First-principles data

| formula | symmetry | system | functional | remark | result |
|---|---|---|---|---|---|
| Mo6B5 | Amm2 | - | DFT (PBEsol) | - | shear elastic modulus 181 GPa; tensile modulus 456 GPa |
| AuPd$_2$Ba$_2$ | Cmcm, #63 | - | DFT (r2SCAN) | - | V/N 28.9 Å^3/atom |
| ordered In$_{0.25}$Al$_{0.75}$As | R3m, #160 | temperature: 300 | r2SCAN+rVV10 | - | c-axis lattice thermal conductivity at 300 K from the Boltzmann transport equation with r2SCAN 14.09 W/mK |
| IrZrY$_2$ | Pnma, #62 | - | DFT (r2SCAN) | the magnetic order is undecided | magnetic moment 0.06 μ_B/atom |